{"formula": "beta-Ca2SiO4", "sg": "P2_1/c, no. 14", "xc": "DD-r²SCANH", "theoretical VBM–CBM gap [eV]": 8.47}
{"formula": "CsLa3O4F2", "sg": "P-3m1, no. 164", "xc": "r²SCAN+rVV10", "theoretical VBM–CBM gap [eV]": 3.42}
{"formula": "Cs2ScTlH6", "sg": "Fm-3m, no. 225", "xc": "HSE06 hybrid DFT", "theoretical VBM–CBM gap [eV]": 3.02}
{"formula": "LiPbOBr", "sg": "Pnma", "xc": "DD-r²SCANH with spin-orbit coupling", "theoretical VBM–CBM gap [eV]": 4.26}
{"formula": "RbLa2CuS6", "sg": "C2/c, no. 15", "xc": "r²SCAN+rVV10", "theoretical VBM–CBM gap [eV]": 1.50}
{"formula": "LiSn3SbTe5", "sg": "R3m, no. 160", "xc": "HSE06 hybrid DFT", "theoretical VBM–CBM gap [eV]": 0.25}
{"formula": "SrCaSiO4", "sg": "P21/c", "xc": "DD-r²SCANH with spin-orbit coupling", "theoretical VBM–CBM gap [eV]": 8.19}
{"formula": "Rb2OsO2Cl4", "sg": "I4/mmm, no. 139", "xc": "DD-r²SCANH with spin-orbit coupling", "theoretical VBM–CBM gap [eV]": 4.96}
{"formula": "h-LiMnBO3", "xc": "HSE06 hybrid DFT", "theoretical VBM–CBM gap [eV]": 4.17}
{"formula": "K3AcBr6", "sg": "P-6m2, no. 187", "xc": "r²SCAN0", "theoretical VBM–CBM gap [eV]": 5.68}
{"formula": "K3Ba2SrBi3", "sg": "Imm2", "xc": "HSE06 hybrid DFT", "theoretical VBM–CBM gap [eV]": 1.23}
{"formula": "NaLiAu2S4", "sg": "C2/m, no. 12", "xc": "DD-r²SCANH with spin-orbit coupling", "theoretical VBM–CBM gap [eV]": 1.19}